DFT results

Crystal & Space group & Theory & Remark & Highest zone-center phonon [cm⁻¹] \\
\hline
hexagonal Hf$_6$SnBi$_2$ & P-62m & hybrid DFT (HSE06) & without LO-TO splitting & 247 \\